{"formula": "Mn2RuTe6", "sg": "P-31m, trigonal", "xc": "r²SCAN+rVV10", "layer work function [eV]": 4.99, "layer net moment [μB per formula unit]": 5.55, "layer thickness between outermost nuclei [Å]": 3.20, "layer strain when freed [%]": -5.3, "layer spacing in the crystal [Å]": 5.78, "shortest contact between layers [Å]": 3.62}
{"formula": "MnSnSe4", "sg": "P2/m, monoclinic", "xc": "r²SCAN+rVV10", "layer work function [eV]": 5.86, "layer net moment [μB per formula unit]": 2.96, "layer thickness between outermost nuclei [Å]": 3.04, "layer spacing in the crystal [Å]": 6.06, "shortest contact between layers [Å]": 3.62}
{"formula": "MnHf3Se8", "sg": "R-3m", "xc": "r²SCAN+rVV10", "layer work function [eV]": 5.78, "layer net moment [μB per formula unit]": 3.06, "layer thickness between outermost nuclei [Å]": 3.16, "layer strain when freed [%]": 0.0, "layer spacing in the crystal [Å]": 6.30, "shortest contact between layers [Å]": 3.79}
{"formula": "CoCrS2", "sg": "P-4m2, tetragonal", "xc": "r²SCAN+rVV10", "layer work function [eV]": 5.07, "layer net moment [μB per formula unit]": 1, "layer thickness between outermost nuclei [Å]": 2.54, "layer strain when freed [%]": -0.4, "layer spacing in the crystal [Å]": 5.05, "shortest contact between layers [Å]": 3.68}
{"formula": "CrTeSe4", "sg": "C2/m, monoclinic", "xc": "r²SCAN+rVV10", "layer work function [eV]": 5.64, "layer net moment [μB per formula unit]": 2.1, "layer thickness between outermost nuclei [Å]": 3.10, "layer spacing in the crystal [Å]": 5.94, "shortest contact between layers [Å]": 3.51}
{"formula": "Ca3Cu2Ge2P4", "sg": "P-3m1, trigonal", "xc": "r²SCAN+rVV10", "layer work function [eV]": 3.85, "layer thickness between outermost nuclei [Å]": 14.07, "layer strain when freed [%]": -0.2, "layer spacing in the crystal [Å]": 16.87, "shortest contact between layers [Å]": 3.62}
{"formula": "CrP2S7", "sg": "C2, monoclinic", "xc": "r²SCAN+rVV10", "layer work function [eV]": 6.37, "layer net moment [μB per formula unit]": 2, "layer thickness between outermost nuclei [Å]": 3.51, "layer strain when freed [%]": 0.0, "layer spacing in the crystal [Å]": 6.16, "shortest contact between layers [Å]": 3.48}
{"formula": "NiCrSe4", "sg": "C2/m", "xc": "r²SCAN+rVV10", "layer work function [eV]": 5.75, "layer thickness between outermost nuclei [Å]": 2.93, "layer spacing in the crystal [Å]": 5.40, "shortest contact between layers [Å]": 3.35}